{"compound": "UTe4Br5", "space_group": "P-1", "system": "(001) facet, terminated by Br over Te", "method": "r2SCAN+rVV10", "displacement of surface bromine atoms away from the middle of the slab [angstrom]": 0.04}
{"compound": "ordered ZnSe0.25S0.75", "space_group": "P-43m", "system": "point defect F_{Se}, in the growth regime where the defect forms most readily", "method": "r2SCAN with HSE06 band edges", "defect formation energy E^f for a mid-gap Fermi level [eV]": 1.00}